Calculated properties

PrGaTe<sub>2</sub> in P2<sub>1</sub>/m
functional: a fit to the RPA's screening (on r²SCAN's bands)
screening parameter: 1.21 Å⁻¹

NiCu3 in Cmmm
functional: r2SCAN
mean atomic volume: 11.2 Å³ per atom

Ca2W3O8 in Cm, gap: HSE06, wavelength: 1550, height: 310
functional: MPB, on r²SCAN+rVV10 with the gap of HSE06
minimum center-to-center spacing of two waveguides at a wavelength of 1550 nm: 1416 nm

Ba<sub>3</sub>SiO<sub>5</sub> (tribarium silicate) in I4/mcm
functional: r2SCAN
bulk modulus B<sub>0</sub>: 83 GPa

PrP2 in P21/c
functional: r²SCAN+rVV10
mean atomic volume: 22.0 Å³ per atom

ScIr3B2 in P6/mmm
functional: PBEsol
rigidity modulus: 142 GPa
E: 363 GPa

BaNi2F6 in P-31m
functional: r²SCAN+U
bulk modulus B<sub>0</sub>: 72 GPa

Hf<sub>2</sub>Ti<sub>2</sub>C<sub>3</sub> in C2/m
functional: r2SCAN
rigidity modulus: 151 GPa
E: 359 GPa

La3BiO6 in Cmcm
functional: HSE06
computed band gap E<sub>g</sub>: 4.49 eV

Li<sub>4</sub>ReO<sub>5</sub> in I4/m
functional: r²SCAN, from the optical spectrum
plasma frequency of the conduction electrons: 2.17 eV

Ti8Rh7Al15 in Imm2
functional: r2SCAN
average interband ε<sub>2</sub> from 800 to 2500 nm: 34.7
average C<sub>abs</sub>/V of a small sphere in water (λ = 700–1350 nm): 4.8 μm² per μm³
average C<sub>abs</sub>/V of a small sphere in water (λ = 400–700 nm): 14.2 μm² per μm³

ScInTe<sub>3</sub> in R3m, temperature: 300
functional: HSE06+D3
κ<sub>L</sub>,c (300 K, BTE, HSE06): 2.18 W/m-K

TbFeO<sub>3</sub> (terbium orthoferrite) in R-3, (10-11) face
functional: r²SCAN+U
surface energy σ: 1.14 J/m2

Ni<sub>3</sub>TeO<sub>6</sub> (nickel orthotellurate) in R3
functional: Boltzmann equation in the hybrid HSE06
coherence (tunnelling) conductivity normalised to total κ<sub>L</sub> at 300 K (HSE06 + BTE): 1.68 %
phonon ⟨Γ/ω⟩ at 300 K (HSE06, BTE): 1.32 %

K₂NdAs₅O₁₅ in #9
functional: r2SCAN
mean atomic volume: 15.6 Å³ per atom

Ti4WC5 in R-3m
functional: Meep, on r²SCAN
photomask dense-line image contrast: 94.9 %
best focus (BF) difference between two pitches on the photomask: 6.2 nm